Calculated properties

Compound; Space group; Case; Method; Remark; Equilibrium activation energy of diffusion by vacancies, from its most stable site [eV]
Ti; P63/mmc; dissolved La; RPBE on r2SCAN geometries; the same calculation in r2SCAN missed its lab check on differences between solutes; 2.23
Hf; P63/mmc; dissolved Nb; r2SCAN meta-GGA; this method missed its lab check on differences between solutes; 3.23
hexagonal Re; P6₃/mmc, #194; Fe impurity; RPBE on r2SCAN geometries; the same calculation in r2SCAN missed its lab check on differences between solutes; 4.60
cubic Al; Fm-3m, #225; Ir impurity; optB86b-vdW on r2SCAN geometries; the same calculation in r2SCAN missed its lab check on differences between solutes; 1.94
cubic Au; Fm-3m, #225; Cd impurity; optB86b-vdW on r2SCAN geometries; the same calculation in r2SCAN missed its lab check on differences between solutes; 1.13
Ag; Fm-3m; dissolved Ru; optB86b-vdW on r2SCAN geometries; the same calculation in r2SCAN missed its lab check on differences between solutes; 2.22
cubic Nb; Im-3m, #229; Os impurity; optB86b-vdW on r2SCAN geometries; the same calculation in r2SCAN missed its lab check on differences between solutes; 4.57
cubic Rh; Fm-3m, #225; Os impurity; RPBE on r2SCAN geometries; the same calculation in r2SCAN missed its lab check on differences between solutes; 4.15
W; Pm-3n; dissolved Be; PBEsol on r2SCAN geometries; the same calculation in r2SCAN missed its lab check on differences between solutes; 6.19
cubic Cu; Fm-3m, #225; Sc impurity; RPBE on r2SCAN geometries; the same calculation in r2SCAN missed its lab check on differences between solutes; 1.36